DFT results

| Compound | Symmetry | Functional | Remark | r2SCAN orbital moment on the atom with the largest magnetic moment [μ_B] |
|---|---|---|---|---|
| FeOs | P4/nmm, No. 129 | r²SCAN with spin-orbit coupling in second variation | - | 0.090 |
| MnFeO3 | P-1, No. 2 | r²SCAN with spin-orbit coupling in second variation | hardly tested for such a crystal | 0.018 |
| MnCr2VTe6 | R-3, No. 148 | r²SCAN with spin-orbit coupling in second variation | - | 0.035 |
| Co2B | I4/mcm | r²SCAN with spin-orbit coupling in second variation | - | 0.044 |
| FeCo2B | Pnma, No. 62 | r²SCAN with spin-orbit coupling in second variation | - | 0.050 |
| Mn3Fe6Ir3Ga4 | Cm | r²SCAN with spin-orbit coupling in second variation | - | 0.029 |
| HfFe4P2 | P4_2/mnm, No. 136 | r²SCAN with spin-orbit coupling in second variation | - | 0.064 |
| o-Fe3B | - | r²SCAN with spin-orbit coupling in second variation | - | 0.053 |
| Cr2Te3 | P-31c, No. 163 | r²SCAN with spin-orbit coupling in second variation | - | -0.003 |
| MoMn4OsZn2C | Pmmm, No. 47 | r²SCAN with spin-orbit coupling in second variation | - | 0.035 |
| Fe3Ni | P6_3/mmc, No. 194 | r²SCAN with spin-orbit coupling in second variation | - | 0.047 |
| Co3Ni | P6_3/mmc, No. 194 | r²SCAN with spin-orbit coupling in second variation | - | 0.067 |
| VPo2 | C2/m | r²SCAN with spin-orbit coupling in second variation | - | 0.054 |
| ThMnAl | Imma, No. 74 | r²SCAN with spin-orbit coupling in second variation | - | -0.029 |
| CoIr | P4/mmm, No. 123 | r²SCAN with spin-orbit coupling in second variation | - | 0.061 |
| WFe5P3 | Amm2, No. 38 | r²SCAN with spin-orbit coupling in second variation | - | 0.050 |